When the reaction Mo(PhEt)2 → Mo(PhEt)* + PhEt (Mo(PhEt)2 = bis(ethylbenzene)molybdenum) on alpha-cristobalite SiO2(101) with a surface Cl concentration of 4.9 atoms nm⁻² (1.63 nm² cell, gas at 10 Pa) is calculated with transition-state theory on optB88-vdW//r2SCAN+rVV10 (remark: r2SCAN+rVV10 missed its lab check on sticking probabilities; a higher saddle may lie on the way; a lower path may exist; an upper limit), the log10 of the net turnover frequency in s⁻¹ at 150 °C, neglecting competing reactions is -20.3, the log10 of the net turnover frequency in s⁻¹ at 250 °C, neglecting competing reactions is -16.5, the log10 of the net turnover frequency in s⁻¹ at 350 °C, neglecting competing reactions is -14.0 and the log10 of the net turnover frequency in s⁻¹ at 450 °C, neglecting competing reactions is -12.1. We ran transition-state theory on optB88-vdW//r2SCAN+rVV10 on the reaction [C4H10O3Si]H* + Ru(EtCp)2 → [C4H10O3Si]Ru(EtCp)* + EtCpH (Ru(EtCp)2 = bis(ethylcyclopentadienyl)ruthenium) at a full inhibitor layer of butyltrihydroxysilane (bound by Si(nBu)(OH)3 → SiC4H11O3* + ½ H2; 5.4 per nm²), less one molecule per cell, on bare (111) face of copper (1.48 nm² cell, gas at 10 Pa) (remark: not checked against measurements; from a constrained structure, not a true saddle; the final products' energy is unknown; the reference layer relaxed to a lower form; with estimated vibrations) and found that its log10 of the net turnover frequency in s⁻¹ at 150 °C, neglecting competing reactions is -45.5, its log10 of the net turnover frequency in s⁻¹ at 250 °C, neglecting competing reactions is -36.9 and its log10 of the net turnover frequency in s⁻¹ at 350 °C, neglecting competing reactions is -31.1. When the reaction HfCp(NMe2)3 → C11H22HfN3* + H* (by C-H scission; HfCp(NMe2)3 = (cyclopentadienyl)tris(dimethylamido)hafnium) at a full inhibitor layer of 1-octanethiol (bound by OctSH → C8H17S* + ½ H2; 6.1 per nm²), less one molecule per cell, on bare W(110) (1.48 nm² cell, gas at 10 Pa) is calculated with transition-state theory on rev-vdW-DF2//r2SCAN+rVV10 (remark: not checked against measurements; from a constrained structure, not a true saddle; the final products' energy is unknown; with estimated vibrations), the log10 of the net turnover frequency in s⁻¹ at 150 °C, neglecting competing reactions is -62.7, the log10 of the net turnover frequency in s⁻¹ at 250 °C, neglecting competing reactions is -52.1 and the log10 of the net turnover frequency in s⁻¹ at 350 °C, neglecting competing reactions is -44.8. When the reaction O-H* + HfCpCl3 → O-Hf(C5H5)Cl2* + HCl (HfCpCl3 = trichloro(cyclopentadienyl)hafnium) at a full inhibitor layer of acetylacetone (enol) (bound by Hacac + OH* → C5H7O2* + H2O; 3.3 per nm²) on non-crystalline HfO2 with 6.7 surface OH groups per square nanometer (1.19 nm² cell, gas at 10 Pa) is calculated with transition-state theory on optB88-vdW//r2SCAN+rVV10 (remark: not checked against measurements; a surface atom is drawn up, over an unknown barrier; an unconfirmed saddle; one patch of a glass that a learned potential made; with estimated vibrations), the log10 of the net turnover frequency in s⁻¹ at 150 °C, neglecting competing reactions is -16.4, the log10 of the net turnover frequency in s⁻¹ at 250 °C, neglecting competing reactions is -13.8 and the log10 of the net turnover frequency in s⁻¹ at 350 °C, neglecting competing reactions is -12.1. We ran transition-state theory on optB88-vdW//r2SCAN+rVV10 on the reaction Ru(tmm)(CO)3 → RuC7H6O3* (in which the surface's O-H bond parts; Ru(tmm)(CO)3 = tricarbonyl(trimethylenemethane)ruthenium) at a full inhibitor layer of (dimethylamino)trimethylsilane (bound by SiMe3(NMe2) + H* → SiC3H9* + C2H7N; 2.8 per nm²) on hydroxylated wurtzite ZnO(0001), with 5.6 bridging OH per nm² (1.44 nm² cell, gas at 10 Pa) (remark: not checked against measurements; the polar slab has an unscreened field; the product can fall back, so it assumes a further step that takes 1 s; with estimated vibrations) and found that its log10 of the net turnover frequency in s⁻¹ at 150 °C, neglecting competing reactions is -29.3, its log10 of the net turnover frequency in s⁻¹ at 250 °C, neglecting competing reactions is -26.6 and its log10 of the net turnover frequency in s⁻¹ at 350 °C, neglecting competing reactions is -24.8. We ran transition-state theory on rev-vdW-DF2//r2SCAN+rVV10 on the reaction [C6H6N]* + TiI4 → I* + [C6H6N]TiI3* at a full inhibitor layer of aniline (bound by aniline → C6H6N* + ½ H2; 4.5 per nm²), less one molecule per cell, on bare TiN(100) (1.78 nm² cell, gas at 10 Pa) (remark: not checked against measurements; a product has no bond to the surface, and might desorb; its electronic state is in doubt; other bonds change too; the product can fall back, so it assumes a further step that takes 1 s; with estimated vibrations) and found that its log10 of the net turnover frequency in s⁻¹ at 250 °C, neglecting competing reactions is -9.7, its log10 of the net turnover frequency in s⁻¹ at 400 °C, neglecting competing reactions is -10.5 and its log10 of the net turnover frequency in s⁻¹ at 550 °C, neglecting competing reactions is -11.1. We ran transition-state theory on r2SCAN+rVV10 on the reaction MoCl5 → MoCl4* + Cl* at a full inhibitor layer of butanethiol (bound by BuSH + OH* → C4H9S* + H2O; 5.8 per nm²) on hydroxylated hexagonal La2O3(0001) slab with a surface OH concentration of 10.0 nm⁻² (1.20 nm² cell, gas at 10 Pa) (remark: not checked against measurements; a structure isn't fully relaxed; a surface atom is drawn up, over an unknown barrier; from a constrained structure, not a true saddle; the final products' energy is unknown; the slab has a lower form; the surface has many forms, and lower ones may exist; with estimated vibrations) and found that its log10 of the net turnover frequency in s⁻¹ at 250 °C, neglecting competing reactions is -32.7, its log10 of the net turnover frequency in s⁻¹ at 400 °C, neglecting competing reactions is -25.8 and its log10 of the net turnover frequency in s⁻¹ at 550 °C, neglecting competing reactions is -21.4. We ran transition-state theory on r2SCAN+rVV10 on the reaction Ir(acac)3 → C15H20IrO6* + H* (by C-H scission; Ir(acac)3 = tris(acetylacetonato)iridium) on bare (0001) face of ruthenium (1.57 nm² cell, gas at 10 Pa) (remark: this method missed its lab check on sticking probabilities; assumes that the H is carried off; crowded by its periodic images; the adsorbed molecule has a nearly broken bond) and found that its log10 of the net turnover frequency in s⁻¹ at 150 °C, neglecting competing reactions is -0.9, its log10 of the net turnover frequency in s⁻¹ at 250 °C, neglecting competing reactions is 1.8, its log10 of the net turnover frequency in s⁻¹ at 350 °C, neglecting competing reactions is 3.5 and its log10 of the net turnover frequency in s⁻¹ at 450 °C, neglecting competing reactions is 3.9. When the reaction C4H9S* + H2 → BuSH + H* at a full inhibitor layer of butanethiol (bound by BuSH + OH* → C4H9S* + H2O; 5.7 per nm²) on native oxide of Co metal (wurtzite CoO(0001) model, 5.7 bridging OH groups per nm²) (1.40 nm² cell, gas at 10 Pa) is calculated with transition-state theory on rev-vdW-DF2//r2SCAN+rVV10 (remark: r2SCAN+rVV10 missed its lab check on layers' densities and losses; a higher saddle may lie on the way; an unconfirmed saddle; the reference surface relaxed to a lower form; the surface rearranged as it relaxed; this method nearly closes the oxide's gap), the log10 of the net turnover frequency in s⁻¹ at 150 °C, neglecting competing reactions is -10.3, the log10 of the net turnover frequency in s⁻¹ at 250 °C, neglecting competing reactions is -7.9, the log10 of the net turnover frequency in s⁻¹ at 350 °C, neglecting competing reactions is -6.2 and the log10 of the net turnover frequency in s⁻¹ at 450 °C, neglecting competing reactions is -5.0. We ran transition-state theory on HSE06-D3(BJ)//r2SCAN+rVV10 on the reaction GeCl4 → GeCl3* + Cl* (opening one of the surface's Si-Ge bonds) on H-covered Si0.5Ge0.5(100)-(2×1) in which both atoms of every dimer carry one H each (1.22 nm² cell, gas at 10 Pa) (remark: r2SCAN+rVV10 missed its lab check on sticking probabilities; a lower path may exist; an upper limit; one random arrangement of the alloy; other bonds change too; the product can fall back, so it assumes a further step that takes 1 s; the product may have a lower form; with estimated vibrations) and found that its log10 of the net turnover frequency in s⁻¹ at 150 °C, neglecting competing reactions is -14.4, its log10 of the net turnover frequency in s⁻¹ at 250 °C, neglecting competing reactions is -14.0, its log10 of the net turnover frequency in s⁻¹ at 350 °C, neglecting competing reactions is -13.7 and its log10 of the net turnover frequency in s⁻¹ at 450 °C, neglecting competing reactions is -13.6. We ran transition-state theory on r2SCAN+rVV10 on the reaction Mo(C6H6)(C6H6·H)* + H2 → MoH(C6H6)(C6H6·H)* + H* (with that H on an atom that held the fragment) on β-Si3N4(0001) with 6.0 OH and 6.0 NH per nm², carrying the product of O-H* + Mo(C6H6)2 → O-Mo(C6H6)(C6H6·H)* (1.50 nm² cell, gas at 10 Pa) (remark: not checked against measurements; a by-product's leaving isn't counted; a higher saddle may lie on the way; a lower path may exist; a product has no bond to the surface, and might desorb; other bonds change too; the product can fall back, so it assumes a further step that takes 1 s; the slab has a lower form; with estimated vibrations) and found that its log10 of the net turnover frequency in s⁻¹ at 150 °C, neglecting competing reactions is -8.7, its log10 of the net turnover frequency in s⁻¹ at 250 °C, neglecting competing reactions is -7.1, its log10 of the net turnover frequency in s⁻¹ at 350 °C, neglecting competing reactions is -7.6 and its log10 of the net turnover frequency in s⁻¹ at 450 °C, neglecting competing reactions is -8.1. When the reaction [C5H4N]H* + MoO2Cl2 → [C5H4N]MoO2Cl* + HCl at a full inhibitor layer of pyridine (bound by pyridine → C5H4N* + H*; 2.0 per nm²) on amorphous MoO3 with an OH density of 4.1 nm⁻², as a model of native Mo oxide (1.46 nm² cell, gas at 10 Pa) is calculated with transition-state theory on rev-vdW-DF2//r2SCAN+rVV10 (remark: not checked against measurements; a structure isn't fully relaxed; from a constrained structure, not a true saddle; its electronic state is in doubt; one patch of a glass that a learned potential made; with estimated vibrations), the log10 of the net turnover frequency in s⁻¹ at 250 °C, neglecting competing reactions is 1.2, the log10 of the net turnover frequency in s⁻¹ at 400 °C, neglecting competing reactions is 2.2 and the log10 of the net turnover frequency in s⁻¹ at 550 °C, neglecting competing reactions is 1.8. When the reaction [C6H6N]* + HfCl4 → Cl* + [C6H6N]HfCl3* at a full inhibitor layer of aniline (bound by aniline → C6H6N* + ½ H2; 3.9 per nm²) on Mo(110) with a (2×1) array of threefold-coordinated O adatoms at a coverage of 0.5 ML (1.82 nm² cell, gas at 10 Pa) is calculated with transition-state theory on rev-vdW-DF2//r2SCAN+rVV10 (remark: not checked against measurements; from a constrained structure, not a true saddle; the top may be a constrained point on the way into the layer; with estimated vibrations), the log10 of the net turnover frequency in s⁻¹ at 150 °C, neglecting competing reactions is -13.2, the log10 of the net turnover frequency in s⁻¹ at 250 °C, neglecting competing reactions is -10.7 and the log10 of the net turnover frequency in s⁻¹ at 350 °C, neglecting competing reactions is -9.7. When the reaction Ru(tmm)(CO)3 → Ru(tmm)(CO)2* + CO* (Ru(tmm)(CO)3 = tricarbonyl(trimethylenemethane)ruthenium) at a full inhibitor layer of butylphosphonic acid (bound by BuPO3H2 → PC4H10O3* + ½ H2; 4.8 per nm²), less one molecule per cell, on bare Pt(111) (1.67 nm² cell, gas at 10 Pa) is calculated with transition-state theory on rev-vdW-DF2//r2SCAN+rVV10 (remark: not checked against measurements; from a constrained structure, not a true saddle; the reference layer relaxed to a lower form; the top may be a constrained point on the way into the layer; with estimated vibrations), the log10 of the net turnover frequency in s⁻¹ at 150 °C, neglecting competing reactions is -20.8, the log10 of the net turnover frequency in s⁻¹ at 250 °C, neglecting competing reactions is -17.1 and the log10 of the net turnover frequency in s⁻¹ at 350 °C, neglecting competing reactions is -14.6. We ran transition-state theory on r2SCAN+rVV10 on the reaction Ru(C6H6)(chd·H)* + H2 → Ru(chd·H)(H2)* + C6H6 (with the co-reactant's H-H bond parted) on amorphous WO3 with 4.1 OH per nm² (a model of tungsten's native oxide), carrying the product of O-H* + Ru(C6H6)(chd) → O-Ru(C6H6)(chd·H)* (1.46 nm² cell, gas at 10 Pa) (remark: not checked against measurements; a higher saddle may lie on the way; a lower path may exist; an unconfirmed saddle; one patch of a glass that a learned potential made; with estimated vibrations) and found that its log10 of the net turnover frequency in s⁻¹ at 150 °C, neglecting competing reactions is -0.8, its log10 of the net turnover frequency in s⁻¹ at 250 °C, neglecting competing reactions is 0.2, its log10 of the net turnover frequency in s⁻¹ at 350 °C, neglecting competing reactions is 0.8 and its log10 of the net turnover frequency in s⁻¹ at 450 °C, neglecting competing reactions is 1.4. When the reaction O-H* + Hf(MeCp)2Me(OMe) → O-Hf(MeCp)2(OMe)* + CH4 (Hf(MeCp)2Me(OMe) = methoxo(methyl)bis(methylcyclopentadienyl)hafnium) on amorphous InGaZnO4 with 6.9 OH per nm² (1.16 nm² cell, gas at 10 Pa) is calculated with transition-state theory on rev-vdW-DF2//r2SCAN+rVV10 (remark: this method missed its lab check on sticking probabilities; one patch of a glass that a learned potential made; the slab has a lower form), the log10 of the net turnover frequency in s⁻¹ at 150 °C, neglecting competing reactions is 3.5, the log10 of the net turnover frequency in s⁻¹ at 250 °C, neglecting competing reactions is 1.9, the log10 of the net turnover frequency in s⁻¹ at 350 °C, neglecting competing reactions is 0.7 and the log10 of the net turnover frequency in s⁻¹ at 450 °C, neglecting competing reactions is -0.2. When the reaction Mo(NtBu)2(NMe2)* + H2 → MoH(NtBu)(NHtBu)(NMe2)* (with further changes of bonds) on a-TiO2 with chemisorbed Mo(NtBu)2(NMe2) (OH: 4.1 nm⁻², bound through O, formed from Mo(NtBu)2(NMe2)2 + O-H* with HNMe2 released) (1.46 nm² cell, gas at 10 Pa) is calculated with transition-state theory on rev-vdW-DF2//r2SCAN+rVV10 (remark: not checked against measurements; one patch of a glass that a learned potential made; other bonds change too; the precursor's own reaction is doubtful; the product can fall back, so it assumes a further step that takes 1 s; with estimated vibrations), the log10 of the net turnover frequency in s⁻¹ at 150 °C, neglecting competing reactions is -4.8, the log10 of the net turnover frequency in s⁻¹ at 250 °C, neglecting competing reactions is -4.8, the log10 of the net turnover frequency in s⁻¹ at 350 °C, neglecting competing reactions is -5.9 and the log10 of the net turnover frequency in s⁻¹ at 450 °C, neglecting competing reactions is -6.7. We ran transition-state theory on rev-vdW-DF2//r2SCAN+rVV10 on the reaction Ge-H* + aniline → Ge-NHPh* + H2 on dimerized Ge(100)-(2×1) surface saturated with one H atom per dimer atom (1.28 nm² cell, gas at 10 Pa) (remark: this method missed its lab check on sticking probabilities; a lower path may exist; with estimated vibrations) and found that its log10 of the net turnover frequency in s⁻¹ at 150 °C, neglecting competing reactions is -18.9, its log10 of the net turnover frequency in s⁻¹ at 250 °C, neglecting competing reactions is -15.4, its log10 of the net turnover frequency in s⁻¹ at 350 °C, neglecting competing reactions is -13.0 and its log10 of the net turnover frequency in s⁻¹ at 450 °C, neglecting competing reactions is -11.3. We ran transition-state theory on optB88-vdW//r2SCAN+rVV10 on the reaction HfCp(NMe2)3 → Hf(C5H5)(NMe2)2* + NMe2* (HfCp(NMe2)3 = (cyclopentadienyl)tris(dimethylamido)hafnium) on bare WC(0001), ending in W (0.88 nm² cell, gas at 10 Pa) (remark: r2SCAN+rVV10 missed its lab check on sticking probabilities; crowded by its periodic images; the product can fall back, so it assumes a further step that takes 1 s; with estimated vibrations) and found that its log10 of the net turnover frequency in s⁻¹ at 150 °C, neglecting competing reactions is -9.4, its log10 of the net turnover frequency in s⁻¹ at 250 °C, neglecting competing reactions is -7.7, its log10 of the net turnover frequency in s⁻¹ at 350 °C, neglecting competing reactions is -6.6 and its log10 of the net turnover frequency in s⁻¹ at 450 °C, neglecting competing reactions is -5.8.